DFT results

When Pt3Cd [Pm-3m] is calculated with vdW-DF2, the lowest zone-centre optic mode frequency (negative when imaginary) is 91.11 cm⁻¹. We ran rev-vdW-DF2 on TiTaNbMo3 [Cmm2] and found that its V/N is 16.3 Å^3/atom. We ran HISS+SOC on Sb3AlN3P [P3m1] and found that its computed bandgap is 0.00 eV. When BaCu3O4 [Cmmm] ([001] axis strained by +4.5%, remaining dimensions unchanged) is calculated with DFT-PBEsol (remark: doubtful: two programs disagree under PBEsol), the net magnetization is 0.05 μB/atom. When Ca3Hf2O7 [I4/mmm] is calculated with MGGAC, the average electron effective mass is 0.54 m_0. We ran SevenNet-0+D3(BJ) (machine-learned potential) on In2GaAsSb2 [P3m1] (biaxially strained by +0.75% in the (0001) plane) (remark: without LO-TO splitting) and found that its maximum zone-center phonon frequency (no LO-TO splitting) is 200 cm⁻¹. We ran PBEsol+SOC on VCo3Al2 [P4/mmm] (+1.2% uniaxial strain along [001]) and found that its electronic density of states near the Fermi level (within about 0.2 eV) is 0.765 states/eV per atom, its maximum site-projected spin moment is 0.661 μB and its maximum absolute site-resolved orbital moment m_orb is 0.019 μB. We ran DFT-PBEsol on Mn2CoGe [F-43m] (+1.5% shear strain between [110] and [001]) (remark: doubtful; without LO-TO splitting) and found that its maximum zone-center phonon frequency (no LO-TO splitting) is 274 cm⁻¹.